Simulation summary

Calculations on Eu6PbSnO2 (space group P4/mmm, No. 123) with r2SCAN yield a density of 8.35 g/cm³, an energy above competing phases of 0 meV/atom, a cohesive energy of 4.20 eV/atom and a states at Fermi level of 0.43 per eV per atom.
With r2SCAN, we obtain for K3RuO5 (space group P63mc, No. 186) a formation energy of -1.3 eV per atom.